Calculated properties

We ran PBEsol on MoRu2Co (P-6m2) and found that its average volume per atom is 13 Å^3/atom.
When a neutral Au vacancy (11-fold site) in MgAu5Al (P4/mmm) (28-atom cell, from the pure elements) is calculated with r2SCAN (remark: doubtful), the ΔEf is 0.9 eV.
We ran DD-RSH-CAM on La substituting for Y (8-fold site) in Y3TaO7 (Cmcm) (1 in 12) and found that its computed largest gap near EF is 6.577 eV and its computed occupied-unoccupied gap is 6.577 eV.
We ran HSE06 on Zn substituting for In (Zn_In) (site 1 of 3) in RhIn6 (P4/mmm) (2.78% Zn doping) and found that its electronic DOS in a window of about ±0.4 eV centered on the Fermi energy is 0.360 states/eV per atom.
When HfTi7C4N4 (R3m) is calculated with mBEEF, the electronic DOS in a window of about ±0.4 eV centered on the Fermi energy is 0.283 states/eV per atom.
When Pt2CuAl (P4/mmm) is calculated with LDA+SOC, the electronic DOS in a window of about ±0.4 eV centered on the Fermi energy is 0.217 states/eV per atom.
When RbMgSbBr6(11-20) (P312) (10.6 Å thick) is calculated with HSE06, the computed lowest direct band-gap energy E_dir is 3.643 eV.
We ran r2SCAN on SrPtAl2Si(100) (I4mm) (12.6 Å thick) and found that its computed bandgap is 0.0 eV.